First-principles data

r²SCAN on HSE06 geometries run on ferroelectric orthorhombic hafnium(IV) oxide, (Sr(Hf) + Sr(Hf)) complex, charge 0, spin 1, about C1 symmetry, nucleus: O with 1 O at 2.07 Å and 4 Hf at 2.16 to 2.27 Å, 2.07 Å from the atom with the most spin (remark: the electron may be partly the host's own; in a test radical the isotropic part was over 25% off the all-electron value) finished: isotropic ¹⁷O hyperfine coupling a = -45.5 MHz, axial ¹⁷O hyperfine coupling b (A∥ = a + 2b) = -27.9 MHz
hybrid DFT (HSE06) run on 4H-carborundum (P63mc), (Al(Si) + B(Si)) complex, lowest formation energy configuration for each q (remark: not checked against measurements) finished: lowest principal value of the elastic dipole (positive if it expands the crystal) (charge 0) = -0.8 eV, middle principal value of the elastic dipole (positive if it expands the crystal) (charge 0) = 0.2 eV, highest principal value of the elastic dipole (positive if it expands the crystal) (charge 0) = 0.4 eV
DFT (r2SCAN) run on amorphous gallium-zinc oxide (1:5 Ga:Zn), O atom (bonded to 4 Zn at 1.96 to 2.05 Å) (the lower in coupling of 2 such), pristine, quenched model 6 (remark: such values missed their lab check; a learned potential made the glass; the sign means little, as η is near 1) finished: quadrupole coupling C_Q of ¹⁷O = -2.10 MHz, field-gradient asymmetry η = 0.91
HISS run on rutile GeO2 (P42/mnm), Cr on Ge's site, net spin 2 μB at charge 0 and 3 μB at charge -1 (remark: such values missed their lab check) finished: relaxation energy (charge 0, from the geometry of charge -1) = 0.95 eV, Huang Rhys factor (charge 0, from the geometry of charge -1) = 12, effective phonon energy (charge 0, along the 0/-1 configuration coordinate) = 78 meV, relaxation energy (charge -1, from the geometry of charge 0) = 0.97 eV, Huang Rhys factor (charge -1, from the geometry of charge 0) = 12, effective phonon energy (charge -1, along the 0/-1 configuration coordinate) = 78 meV